DFT results

Formula & Symmetry & System & Method & Remark & Result \\
\hline
ordered Si$_{2.5}$Ge$_{1.5}$C & Cm & - & DFT (r2SCAN) & - & density of states within about 0.4 eV of the Fermi level 0.061 states/eV per atom \\
Cd$_{2}$CsORbSe$_{2}$ & P$\bar{1}$ & - & DFT-PBEsol & - & mean electron mass 0.20 electron masses \\
Mg$_{2}$Rh$_{3}$Si (010) & Cmmm & 12.7 Å film & hybrid DFT (HSE06) & - & work function 4.4 eV \\
ordered GeSe$_{0.5}$Te$_{0.5}$ & Pmc2$_{1}$ & two-dimensional crystal, 1 layer & SCAN & - & calculated band gap 1.0 eV \\
dicobalt boride (Co$_{2}$B) & I4/mcm & - & PBEsol+DMFT & - & largest lasting moment of a d shell in the paramagnet 0.460 μB; largest instantaneous moment of a d shell 1.494 μB \\
GeMg$_{2}$PtSr & I4mm & - & PET-MAD-S 1.6 (machine-learned potential) & - & lowest optical phonon at the zone centre (negative if imaginary) 89.79 cm⁻¹ \\
GePt$_{2}$Y & P6$_{3}$/mmc & - & DFT (r2SCAN) & - & lattice constant a 4.343 Å; lattice constant c 9.116 Å \\
Cd$_{2}$Cs$_{2}$Po$_{2}$S & C2/m & - & r²SCAN+rVV10 & doubtful: it includes the strain energy of another functional's geometry & energy of formation -0.9 eV per atom \\
Ru4Co4NiRh3 & Fmm2 & - & MACE-MPA-0 (machine-learned potential) & - & volume 13 Å³ per atom \\
La2RuZn4 & P4/nmm & (100) surface, 7.1 Å film & DFT-PBEsol & - & density of states within about 0.2 eV of the Fermi level 0.558 states/eV per atom \\
CrNi$_{4}$ (101) & I4/m & 8.7 Å film & DFT (r2SCAN) & - & mean distance to the nearest neighbour 2.374 Å; distance between the film's outermost nuclei 7.986 Å; shortest distance between two atoms 2.354 Å \\
Ir$_{5}$P$_{2}$Sc$_{2}$ & P4/mmm & Pt atom occupying an Ir lattice site (14-fold site), 1 in 20 & r²SCAN+SOC & - & density of states within about 0.4 eV of the Fermi level 0.331 states/eV per atom \\
InK$_{2}$NaP$_{2}$ & C2/c & neutral H interstitial defect, 24-atom cell, from the pure elements & DFT (LDA) & doubtful: it includes the strain energy of another functional's geometry & defect formation energy 0.8 eV \\
Ba$_{2}$Nb$_{5}$O$_{9}$ & P4/mmm & Sb atom occupying a Nb lattice site (5-fold site), 1 in 10 & DFT (LDA) & doubtful: it includes the strain energy of another functional's geometry & substitution energy 5.5 eV \\
BrF$_{3}$PdRb$_{2}$ & Amm2 & - & SevenNet-0 (machine-learned potential) & - & lowest optical phonon at the zone centre (negative if imaginary) 38.73 cm⁻¹ \\
NbSe$_{6}$Te$_{2}$W$_{3}$ & P3m1 & neutral antisite W on the Te sublattice (site 2 of 2), 36-atom cell, from the pure elements & SevenNet-0 (machine-learned potential) & doubtful: it includes the strain energy of another functional's geometry & defect formation energy 2.8 eV \\